First-principles data

| crystal | symmetry | system | theory | remark | result |
|---|---|---|---|---|---|
| fluorite-type NiSi2 | - | +2% biaxial strain in the (111) plane | DFT-PBE | doubtful | energy relative to the unstrained cell 7.588 meV/atom |
| B2 MgAg | Pm-3m | +1.5% biaxial strain in the (111) plane | DFT-r2SCAN | without LO-TO splitting | top optical phonon 209 cm⁻¹ |
| 2H-GaSb | - | - | PBE+D3(BJ) | - | volume 29 Å³ per atom |
| ordered Sn0.25Ge0.75 | P3m1, trigonal | +3% shear strain between [1-100] and [11-20] | HSEsol | doubtful: the step to a band edge, which was taken from another method's bands, may not hold here | calculated band gap 0.0 eV |
| TaHf5N6 | Amm2, orthorhombic | - | DFT (LDA) | doubtful: it includes the strain energy of another functional's geometry | energy of formation -2.3 eV per atom |
| ZnCa2O2Cl2 | I4/mmm, tetragonal | at 10 GPa | DFT-PBEsol | - | volume 14 Å³ per atom |
| In3Ag12Au | Pmmm, orthorhombic | +1.6% uniaxial strain along [010], other dimensions held | DFT-PBEsol | - | density of states within about 0.4 eV of the Fermi level 0.289 states/eV per atom; energy relative to the unstrained cell 1.983 meV/atom; uniaxial stress, positive in tension 2.254 GPa |
| NiCoCaSb2 | I-4m2, tetragonal | - | DFT-PBE | - | net moment 0.2 μB per atom |